Calculated properties

Interstitial Si at the 30° Shockley partial in Si (Fd-3m) (Burgers vector 1/6⟨112⟩, line along ⟨110⟩, glide plane (111), core structure: glide set, with its core atoms paired along the line, one defect per 15.4 Å of line) was studied in r²SCAN, where its distance of the lowest-energy site from the dislocation core centre, charge state 0 equals 2.1 angstrom and its excess Voronoi volume of its most stable site in the clean dislocation core, for charge state 0 equals 5.0 %.